First-principles data

Ti2SnO5 [C2/m]; r2SCAN+rVV10; heat of formation -2.85 eV per atom